Relaxed structures from a DFT study of interstitial O near the interface of SiO2 on the polar faces of 4H-SiC (model 3)

They can include metastable forms and reference structures, such as a clean host or a free molecule. Learned potentials proposed many of the starting structures, and made any amorphous part.

A periodic cell (C182H16O125Si238, charge -1, net moment 1 μB), relaxed in HSE06:
561
Lattice="10.6704 11.089 0 -11.524 11.089 0 -0.2774 0.1456 26.3739" pbc="T T T"
C 4.108 4.493 0.609
C 3.271 7.482 0.59
C 3.69 15.59 0.613
C 2.84 18.58 0.6
C -0.973 3.014 0.742
C 5.506 9.645 0.69
C -5.596 9.652 0.69
C -3.496 11.882 0.677
C 7.601 11.879 0.686
C -6.502 12.617 0.712
C 4.598 12.617 0.708
C -1.399 14.105 0.737
C -4.4 14.856 0.686
C 6.704 14.857 0.685
C 0.032 0.057 0.761
C 1.951 2.184 0.76
C 1.147 5.221 0.754
C -1.806 5.969 0.802
C -4.79 6.714 0.768
C 6.306 6.71 0.772
C 0.329 8.173 0.797
C -2.591 8.981 0.822
C 8.509 8.982 0.819
C -8.692 10.415 0.843
C 2.407 10.413 0.833
C -0.394 11.145 0.751
C 1.525 13.274 0.752
C 0.723 16.313 0.754
C -2.232 17.061 0.795
C -0.098 19.265 0.802
Si -7.818 13.842 1.247
Si 3.283 13.844 1.242
Si 0.72 3.499 1.349
Si -2.254 4.245 1.331
Si 2.859 5.74 1.27
Si -6.091 7.945 1.308
Si 5.006 7.941 1.309
Si -6.917 10.888 1.294
Si 4.183 10.886 1.286
Si -1.757 12.356 1.281
Si 9.34 12.355 1.288
Si -4.793 13.118 1.317
Si 6.306 13.12 1.317
Si 0.295 14.589 1.345
Si -2.683 15.335 1.325
Si -5.688 16.072 1.309
Si 5.417 16.074 1.31
Si 2.434 16.833 1.274
Si -0.111 6.457 1.375
Si -3.073 7.206 1.356
Si 2.026 8.659 1.373
Si -0.873 9.447 1.411
Si -3.926 10.186 1.372
Si 7.173 10.184 1.376
Si -0.537 17.548 1.375
Si -3.501 18.296 1.354
Si 1.597 19.752 1.385
Si -1.3 20.537 1.416
Si -9.905 11.636 1.633
Si 1.194 11.635 1.624
C 0.743 3.499 3.238
C -2.246 4.237 3.223
C 2.881 5.731 3.181
C -3.085 7.216 3.237
C -6.092 7.942 3.203
C 5.005 7.941 3.203
C -3.934 10.163 3.243
C 7.164 10.162 3.246
C -6.933 10.888 3.205
C 4.165 10.888 3.2
C -1.797 12.365 3.202
C 9.299 12.365 3.208
C -4.8 13.111 3.204
C 6.297 13.111 3.205
C -7.806 13.85 3.171
C 3.292 13.851 3.168
C 0.317 14.588 3.235
C -2.674 15.327 3.217
C -5.671 16.069 3.197
C 5.429 16.07 3.199
C 2.455 16.821 3.183
C -3.511 18.306 3.236
C -0.101 6.46 3.256
C 2.038 8.666 3.26
C -0.922 9.426 3.286
C -0.528 17.549 3.257
C 1.609 19.756 3.268
C -1.35 20.515 3.291
C -9.914 11.633 3.421
C 1.185 11.632 3.413
Si 2.455 4.002 3.832
Si -3.524 5.475 3.842
Si 4.579 6.216 3.834
Si -5.226 11.387 3.849
Si 5.871 11.387 3.85
Si -3.087 13.599 3.837
Si 8.009 13.598 3.842
Si -6.092 14.345 3.822
Si 5.007 14.345 3.822
Si 2.029 15.091 3.831
Si -3.953 16.564 3.838
Si 4.154 17.305 3.834
Si 0.307 1.794 3.913
Si -0.536 4.737 3.865
Si 1.607 6.945 3.872
Si -1.374 7.697 3.882
Si -4.377 8.432 3.851
Si 6.719 8.432 3.852
Si -7.358 9.169 3.865
Si 3.739 9.169 3.863
Si 0.766 9.886 3.945
Si -2.22 10.653 3.874
Si 8.877 10.653 3.879
Si -8.183 12.138 3.891
Si 2.915 12.137 3.887
Si -0.118 12.882 3.908
Si -0.963 15.826 3.863
Si 1.18 18.033 3.875
Si -1.801 18.786 3.884
Si 0.337 20.975 3.952
C 2.461 4 5.732
C -3.52 5.474 5.735
C 4.585 6.216 5.728
C -4.377 8.427 5.741
C 6.72 8.427 5.743
C -5.224 11.382 5.739
C 5.873 11.381 5.741
C -3.087 13.6 5.733
C 8.009 13.599 5.738
C -6.083 14.344 5.718
C 5.015 14.343 5.72
C 2.035 15.088 5.732
C -3.947 16.564 5.732
C 4.159 17.304 5.728
C 0.319 1.787 5.789
C -0.526 4.739 5.755
C 1.61 6.95 5.761
C -1.378 7.695 5.769
C -7.359 9.171 5.756
C 3.738 9.172 5.755
C 0.761 9.9 5.816
C -2.228 10.647 5.762
C 8.868 10.646 5.768
C -8.196 12.133 5.773
C 2.902 12.133 5.77
C -0.106 12.876 5.785
C -0.952 15.828 5.754
C 1.184 18.039 5.764
C -1.805 18.784 5.771
C 0.333 20.988 5.821
Si -4.8 13.11 6.346
Si -5.659 16.072 6.347
Si 5.439 16.07 6.35
Si 0.757 3.513 6.387
Si -2.233 4.241 6.359
Si 2.886 5.72 6.375
Si -0.096 6.464 6.389
Si -3.089 7.198 6.367
Si -6.083 7.934 6.37
Si 5.013 7.935 6.371
Si 2.041 8.668 6.409
Si -0.954 9.414 6.411
Si -3.94 10.147 6.368
Si 7.156 10.147 6.373
Si -6.926 10.892 6.382
Si 4.171 10.892 6.383
Si -9.914 11.641 6.407
Si 1.185 11.64 6.404
Si -1.81 12.372 6.381
Si 9.286 12.372 6.388
Si 6.297 13.109 6.352
Si -7.783 13.862 6.368
Si 3.315 13.861 6.369
Si 0.331 14.602 6.384
Si -2.66 15.331 6.355
Si 2.461 16.808 6.375
Si -0.522 17.553 6.389
Si -3.517 18.288 6.368
Si 1.614 19.756 6.412
Si -1.381 20.503 6.416
C -2.223 4.244 8.236
C -3.081 7.199 8.246
C -4.799 13.105 8.224
C 6.297 13.103 8.232
C -7.788 13.859 8.245
C 3.309 13.858 8.247
C -2.65 15.335 8.233
C -5.659 16.072 8.229
C 5.438 16.069 8.232
C -3.508 18.29 8.248
C 0.763 3.51 8.272
C 2.884 5.722 8.26
C -0.089 6.473 8.274
C -6.085 7.929 8.254
C 5.011 7.931 8.255
C 2.036 8.672 8.294
C -0.95 9.417 8.298
C -3.937 10.136 8.251
C 7.16 10.138 8.258
C -6.932 10.887 8.258
C 4.164 10.888 8.262
C -9.917 11.64 8.297
C 1.181 11.64 8.294
C -1.804 12.366 8.253
C 9.292 12.366 8.26
C 0.337 14.6 8.27
C 2.458 16.81 8.262
C -0.514 17.562 8.276
C 1.611 19.76 8.297
C -1.377 20.506 8.304
Si -3.937 3.748 8.836
Si -4.366 14.84 8.829
Si 2.043 2.28 8.918
Si -0.948 2.999 8.879
Si 4.154 4.487 8.882
Si 1.182 5.236 8.911
Si -1.795 5.974 8.88
Si -4.785 6.707 8.863
Si 6.31 6.71 8.864
Si 3.308 7.436 8.919
Si 0.331 8.192 8.945
Si -2.65 8.91 8.918
Si -5.648 9.652 8.877
Si 5.447 9.654 8.883
Si -8.637 10.399 8.915
Si 2.459 10.397 8.916
Si -0.532 11.143 8.928
Si 10.565 11.145 8.936
Si -3.512 11.867 8.855
Si 7.586 11.867 8.867
Si -6.516 12.621 8.862
Si 4.58 12.622 8.87
Si 1.617 13.368 8.916
Si -1.375 14.089 8.87
Si 3.729 15.574 8.885
Si 0.757 16.325 8.91
Si -2.222 17.066 8.878
Si 2.883 18.524 8.92
Si -0.095 19.283 8.946
Si -3.078 20.001 8.922
C -3.929 3.749 10.695
C -4.776 6.71 10.735
C -3.516 11.853 10.722
C 7.584 11.853 10.738
C -6.522 12.617 10.737
C 4.57 12.62 10.749
C -1.373 14.078 10.745
C -4.359 14.842 10.688
C -5.203 17.802 10.737
C -0.111 0.063 10.843
C -0.944 2.987 10.754
C 4.148 4.487 10.768
C 1.177 5.239 10.801
C -1.777 5.978 10.758
C 3.3 7.431 10.822
C -2.637 8.899 10.826
C -5.648 9.643 10.756
C 5.446 9.646 10.763
C -8.639 10.404 10.804
C 2.456 10.4 10.806
C -0.539 11.15 10.834
C -9.474 13.375 10.818
C 1.621 13.374 10.82
C 3.72 15.574 10.773
C 0.752 16.328 10.806
C -2.202 17.07 10.76
C 2.875 18.518 10.825
C -3.064 19.989 10.831
C 0.338 8.206 10.858
C -0.087 19.297 10.862
Si -2.209 4.243 11.316
Si -5.218 4.98 11.297
Si -4.797 13.106 11.266
Si 6.299 13.105 11.281
Si -2.641 15.333 11.3
Si -5.65 16.073 11.296
Si 0.744 3.515 11.414
Si -3.07 7.151 11.431
Si -6.068 7.913 11.38
Si 5.023 7.915 11.382
Si -3.937 10.133 11.376
Si 7.157 10.133 11.386
Si -6.918 10.886 11.374
Si 4.173 10.887 11.385
Si 1.182 11.644 11.432
Si -9.914 11.65 11.439
Si -1.855 12.378 11.419
Si 9.247 12.382 11.443
Si 0.315 14.602 11.404
Si -3.499 18.245 11.432
Si 2.871 5.701 11.466
Si -0.086 6.472 11.463
Si -9.043 8.695 11.487
Si 2.048 8.689 11.493
Si -0.945 9.433 11.513
Si -7.754 13.861 11.451
Si 3.338 13.865 11.463
Si 2.449 16.789 11.47
Si -0.51 17.566 11.459
Si -1.371 20.526 11.517
C -2.175 4.254 13.133
C -5.237 4.986 13.105
C -4.799 13.085 13.071
C 6.293 13.08 13.086
C -2.613 15.346 13.12
C -5.668 16.081 13.109
C -6.063 7.879 13.248
C 5.027 7.879 13.25
C -3.95 10.108 13.246
C -6.893 10.878 13.248
C 0.724 3.525 13.281
C -3.068 7.104 13.349
C 7.143 10.103 13.257
C 4.191 10.88 13.262
C -9.909 11.683 13.317
C 1.182 11.678 13.311
C -1.91 12.392 13.341
C 0.285 14.61 13.281
C 2.863 5.679 13.407
C -0.065 6.487 13.362
C -9.008 8.724 13.417
C 2.079 8.714 13.427
C 9.196 12.394 13.376
C -7.708 13.863 13.407
C 3.371 13.872 13.434
C 2.442 16.767 13.426
C -0.484 17.579 13.376
C -3.494 18.195 13.355
C -0.939 9.462 13.469
C -1.364 20.551 13.474
Si -4.349 8.348 13.826
Si 6.736 8.345 13.838
Si -5.192 11.421 13.751
Si 5.899 11.417 13.765
Si -0.184 12.886 13.828
Si -3.239 13.745 13.841
Si 4.214 17.226 13.849
Si 0.257 1.817 13.867
Si -2.812 2.662 13.86
Si -0.567 4.763 13.93
Si -3.553 5.258 13.87
Si 4.62 6.138 13.85
Si -7.231 9.162 13.945
Si 3.851 9.157 13.947
Si -8.147 12.11 13.894
Si 2.937 12.114 13.903
Si -5.871 14.389 13.86
Si 5.227 14.39 13.877
Si -1.008 15.852 13.879
Si -3.988 16.353 13.864
Si 2.418 3.912 14.002
Si 1.632 6.982 14.044
Si -1.378 7.676 14.009
Si -2.315 10.662 13.986
Si 8.779 10.66 14.003
Si 1.967 15.003 14.026
Si 1.229 18.09 14.029
Si -1.807 18.775 14.005
Si -10.28 10 14.06
Si 0.811 9.991 14.062
C -3.947 3.73 15.083
C -4.362 14.817 15.08
O -4.382 8.257 15.449
O -5.068 11.648 15.364
O 6.016 11.62 15.378
O -0.334 12.963 15.439
O 0.16 1.924 15.474
O -0.793 4.841 15.529
O -6.237 5.942 15.459
O 4.797 5.927 15.461
H -1.403 7.653 15.486
O 6.679 8.211 15.459
O -8.046 11.885 15.505
O 2.999 11.944 15.524
O -1.312 15.922 15.51
H -1.827 18.741 15.487
O 2.192 3.61 15.616
O -6.857 9.138 15.573
O 4.216 9.138 15.572
O 8.443 10.642 15.63
O -2.638 10.691 15.619
O 1.703 7.148 15.675
O -10.062 10.244 15.7
O 1.026 10.253 15.703
O 1.626 14.725 15.656
O 1.345 18.295 15.665
H -3.885 3.713 16.164
H -4.367 14.811 16.165
Si -3.989 11.104 16.435
Si 7.093 11.067 16.45
Si 1.136 2.7 16.519
Si -5.537 8.74 16.471
Si 5.52 8.711 16.477
Si 0.594 13.738 16.502
Si -9.084 11.249 16.569
Si 1.985 11.262 16.582
Si 4.603 6.031 17.056
Si -0.999 15.973 17.093
Si 4.296 17.133 17.056
Si -0.792 4.764 17.213
Si 1.715 6.689 17.247
Si 1.445 17.852 17.22
O 6.281 9.906 17.259
O -4.797 9.95 17.255
O -9.72 12.542 17.298
O 1.281 12.539 17.318
O -1.988 3.615 17.516
O 3.077 5.845 17.475
O -5.877 7.532 17.485
O 5.137 7.51 17.484
O 7.459 12.242 17.455
O -3.638 12.288 17.456
O -0.41 14.522 17.497
O 0.171 16.966 17.486
O 2.759 16.972 17.468
O 0.32 3.532 17.571
O 0.416 5.887 17.554
O -8.36 10.511 17.802
O 2.752 10.56 17.801
O -6.09 15.944 17.774
O 5.084 15.946 17.783
O -1.869 5.882 17.967
O -2.181 16.57 18.03
O 1.781 7.844 18.4
O 1.407 18.932 18.423
Si -3.953 12.761 18.945
Si 7.223 12.785 18.93
O -4.522 14.271 18.976
O 6.564 14.246 19.07
Si -5.83 15.204 19.178
Si 5.302 15.219 19.207
Si -1.508 6.463 19.418
Si -8.527 10.546 19.41
Si 2.633 10.569 19.415
Si -1.892 17.36 19.443
O -1.005 18.732 19.421
O -0.607 7.827 19.523
O -7.077 14.283 19.633
O 4.009 14.345 19.646
Si 0.933 8.268 19.72
O -5.023 11.785 19.683
O 6.165 11.772 19.675
Si 0.488 19.313 19.714
O -9.948 9.835 19.816
O 1.226 9.87 19.846
O -2.559 12.69 19.767
O 8.609 12.682 19.76
O -7.286 9.639 19.937
O 3.888 9.662 19.906
O 2.678 12.067 20.047
O -3.343 17.785 19.983
O -2.915 6.853 20.12
O -8.475 12.041 20.05
O -5.08 5.271 20.308
O -0.738 5.296 20.293
O -5.539 16.331 20.298
O -1.122 16.278 20.388
O 5.906 7.901 20.504
O -5.265 7.894 20.555
Si -4.329 6.604 20.815
Si -7.707 13.288 20.751
Si 3.443 13.309 20.759
Si -4.746 17.659 20.757
Si 4.82 8.982 21.033
Si -6.351 8.966 21.065
O 1.418 7.652 21.157
O 0.924 18.733 21.177
Si -5.273 11.717 21.294
Si 5.9 11.732 21.273
Si -2.484 12.754 21.372
Si 8.662 12.817 21.356
O 4.642 12.673 21.643
Si -0.748 4.582 21.731
O 5.626 10.203 21.747
O -6.523 12.659 21.665
O -8.629 14.158 21.746
O -1.618 3.227 21.753
O -5.544 10.195 21.766
O 2.513 14.149 21.779
O -2.067 14.233 21.81
Si -1.167 15.562 21.832
O 3.857 8.183 22.047
O -1.436 11.7 21.991
O 9.712 11.788 22.024
O -3.943 12.347 21.97
O 7.211 12.384 21.969
O 2.877 5.733 22.081
O -7.319 8.177 22.08
O 2.357 16.812 22.111
Si 2.523 7.306 22.277
O -4.405 17.472 22.333
Si 2.024 18.388 22.313
O 0.704 4.279 22.357
O -4.049 6.37 22.403
O 0.278 15.239 22.446
Si 2.297 4.309 22.587
Si 1.878 15.357 22.631
O -1.487 5.584 22.746
O -1.909 16.571 22.828
O -2.321 9.595 23.282
O 8.743 9.674 23.277
Si -2.868 5.981 23.422
Si -1.602 11.035 23.445
Si -3.291 17.091 23.424
Si 9.496 11.099 23.456
O 2.061 7.597 23.846
O 1.578 18.698 23.881
O -11.232 11.051 24.133
O -0.133 11.055 24.117
O 2.68 4.222 24.182
O 2.285 15.294 24.215
O -2.483 7.246 24.336
O -2.834 18.385 24.258
Si -3.038 8.726 24.441
Si -3.446 19.84 24.425
O -3.304 4.867 24.486
O -4.646 8.667 24.534
O -2.52 11.878 24.461
O 8.598 11.947 24.489
O -3.851 16.076 24.522
O 6.475 8.613 24.552
O -6.285 15.149 24.634
O 4.857 15.255 24.622
O -7.143 9.125 24.71
O 3.983 9.098 24.705
O -5.176 11.146 24.698
O 5.973 11.087 24.687
O 6.66 13.502 24.69
O -4.321 13.552 24.674
O 4.101 6.389 24.779
O 3.642 17.51 24.776
Si 3.896 4.807 25.106
Si -7.936 7.745 25.064
Si 3.19 7.717 25.051
Si 3.489 15.928 25.118
Si -5.722 9.7 25.208
Si 5.401 9.663 25.212
Si -3.938 12.093 25.198
Si 7.159 12.082 25.208
Si -4.79 14.973 25.208
Si 6.329 14.967 25.203
Si -10.708 11.492 25.581
Si 0.39 11.491 25.57
O 1.362 1.971 25.735
O 0.933 13.06 25.727
O -2.544 9.405 25.814
O 8.562 9.412 25.811
O -9.362 10.559 25.811
O 1.738 10.559 25.8
H -1.217 3.182 26.018
H 0.815 5.357 26.03
H -5.049 6.862 26.048
H -6.774 12.744 25.988
H 4.331 12.747 25.984
H -1.641 14.274 26.013
H 0.393 16.451 26.031
H -2.055 6.131 26.086
H 6.049 6.857 26.052
H 0.049 8.328 26.074
H -2.479 17.227 26.08
H -0.376 19.423 26.08
